{"formula": "am-HfO2 with a surface F concentration of 6.7 at./nm²", "case": "surface Hf atom (bonded to 6 O, and to O of the adsorbate; 4.0 Å below the adsorbate-free surface's top heavy atom) beside intact adsorbed acetylacetone (enol), θ = 0.84 nm⁻²", "xc": "PBEsol ΔSCF on r2SCAN+rVV10 geometries", "remark": "its lab check passed, but had no case like this; one small patch, and a learned potential made the glass; the surface is metastable, as it has a lower form; its calibration, in a metal, may not carry over; less sure for a transition metal in a compound", "binding energy Eb of the hafnium 4f7/2 level with respect to the vacuum level of the surface without adsorbates (calibrated to one measured line) [eV]": 21.58}